First-principles data

HSE06 ΔSCF on r2SCAN geometries predicts that a complex of substitutional S on the O site and substitutional Hf on the Si site in alpha-quartz SiO2 in P3_221, #154 (charge 0, atom: Hf with 3 O at 1.92 Å and 1 S at 2.37 Å, part of the defect) (remark: such values missed their lab check, which had only other elements; the frozen core may make Hf's shifts 10 to 20% too large) has a Hf 4f core-level binding energy shift relative to substitutional Hf on the Si site in charge state 0 of -0.17 eV.
DD-RSH-CAM predicts that Cu on Ta's site in ferroelectric LiTaO3 in R3c (remark: a further charge may be stable; a charge may not be stable; this method missed its lab check) has a lower limit of the stable charge states of -4 e.
TASK predicts that aluminum on gallium's site with extra fluorine near the interface of amorphous SiO2 on amorphous InGaZnO4, model 2 (6.4 Å into the a-InGaZnO4 from interface 1) (remark: one site in one model; the glass itself may hold the carrier; the passivant doesn't stay bonded at the defect; includes a wider rearrangement of the stack; the same calculation in HSE06 missed its lab check) has a +1/-1 CTL referenced to the VBM of amorphous InGaZnO4 of 0.25 eV.
ωB97M-V/SMD//B3LYP-D4 gives the second transition state in the aqueous cleavage of the Si-C bond of Si(OH)3-CF3 (a cluster model of a low-k film, as made or after a plasma) by HF (3 further explicit waters, etchant at 1 mol/L, associative path; at this point: Si-C breaks and 3 H transfers) a Wiberg bond index of the Si–C bond to the leaving group of 0.11, an IAO atomic charge at the Si centre of 1.97 e and a charge of the departing C atom in the intrinsic atomic orbital basis of 0.36 e.
HSE06 on r2SCAN geometries predicts that an O atom (bonded to 4 In; 2.58 Å from the defect) at an O vacancy holding one H (charge +1; as H on metal; the missing O was bonded to 2 In, 1 Ga and 1 Zn; nearest metals Ga at 1.7 Å, In at 2.2 Å, In at 2.3 Å, Zn at 2.7 Å and Ga at 3.2 Å) in In-Ga-Zn oxide (amorphous, 3:1:1 metal atomic ratio) (remark: such values missed their lab check; a learned potential made the glass; includes a lasting rearrangement of the glass) has a C_Q(¹⁷O) of -3.12 MHz.
PBEsol on HSE06 geometries gives substitutional Ir on the Zr site in baddeleyite (ZrO2) (charge +1, spin 1, about C1 symmetry, nucleus: Zr with 7 O at 2.04 to 2.27 Å, 3.21 Å from the atom with the most spin) (remark: the ground state is unsure) a Voronoi spin population of the atom of 0.006 electrons.
DFT (PBEsol) predicts that Si segregated to the coincidence interface between Ir(111) and N-terminated wurtzite AlN(000-1) (one solute per 0.77 nm² of interface, lattice-matched at 4:3 surface cells with a 30° twist, mismatch strain of 1% and 1% taken up by AlN) (remark: not checked against measurements; an idealized interface, with no sites tried inside the AlN) has a segregation energy at the most stable site, relative to a substitutional site in bulk Ir (negative = favorable segregation) of -1.19 eV.
transition-state theory with Eckart tunneling on ωB97M-V//ωB97X-D3(BJ) predicts that gas-phase ligand exchange between WH3(O)Cl and SiH4 to form WH4(O) and SiH3Cl (remark: not checked against measurements) has a log10 of the high-pressure-limit rate constant (cm³ molecule⁻¹ s⁻¹) at 100 °C of -24.1, a log10 of the high-pressure-limit rate constant (cm³ molecule⁻¹ s⁻¹) at 200 °C of -21.8, a log10 of the high-pressure-limit rate constant (cm³ molecule⁻¹ s⁻¹) at 300 °C of -20.3 and a log10 of the high-pressure-limit rate constant (cm³ molecule⁻¹ s⁻¹) at 400 °C of -19.3.